{"formula": "5-layer stack of WSe2 in AbA BcB AbA BcB CbC stacking", "case": "stacking notation starts at the bottom, capitals mark anions", "xc": "r2SCAN+rVV10", "remark": "not checked against measurements", "site-averaged electrostatic potential difference φ_2 − φ_1 (layers indexed bottom to top) [mV]": -38.9, "areal density of electrons transferred upward from layer 1 to layer 2 [×10¹² cm⁻²]": 1.36, "site-averaged electrostatic potential difference φ_3 − φ_2 (layers indexed bottom to top) [mV]": 46.7, "areal density of electrons transferred upward from layer 2 to layer 3 [×10¹² cm⁻²]": -1.48, "site-averaged electrostatic potential difference φ_4 − φ_3 (layers indexed bottom to top) [mV]": -47.6, "areal density of electrons transferred upward from layer 3 to layer 4 [×10¹² cm⁻²]": 1.47}
{"formula": "AbA/CaC/AcA polytype of 3-layer MoS2", "case": "stacking notation starts at the bottom, capitals mark anions", "xc": "rev-vdW-DF2 with spin-orbit coupling", "remark": "not checked against measurements", "site-averaged electrostatic potential difference φ_2 − φ_1 (layers indexed bottom to top) [mV]": 69.6, "site-averaged electrostatic potential difference φ_3 − φ_2 (layers indexed bottom to top) [mV]": -8.8}
{"formula": "5-layer stack of BN in Ab Bc Ca Bc Ca stacking", "case": "stacking notation starts at the bottom, capitals mark anions", "xc": "r2SCAN+rVV10", "remark": "not checked against measurements", "site-averaged electrostatic potential difference φ_2 − φ_1 (layers indexed bottom to top) [mV]": 143.2, "areal density of electrons transferred upward from layer 1 to layer 2 [×10¹² cm⁻²]": -3.27, "site-averaged electrostatic potential difference φ_3 − φ_2 (layers indexed bottom to top) [mV]": 121.8, "areal density of electrons transferred upward from layer 2 to layer 3 [×10¹² cm⁻²]": -3.23, "site-averaged electrostatic potential difference φ_4 − φ_3 (layers indexed bottom to top) [mV]": -118.3, "areal density of electrons transferred upward from layer 3 to layer 4 [×10¹² cm⁻²]": 3.28}
{"formula": "a 5-layer stack of WS2 in AbA CaC AcA CbC BcB stacking", "case": "sites lettered from the bottom, anions in capitals", "xc": "rev-vdW-DF2 with spin-orbit coupling", "remark": "not checked against measurements", "site-averaged electrostatic potential difference φ_2 − φ_1 (layers indexed bottom to top) [mV]": 67.7, "site-averaged electrostatic potential difference φ_3 − φ_2 (layers indexed bottom to top) [mV]": 0.1, "site-averaged electrostatic potential difference φ_4 − φ_3 (layers indexed bottom to top) [mV]": -60.2, "site-averaged electrostatic potential difference φ_5 − φ_4 (layers indexed bottom to top) [mV]": -9.0}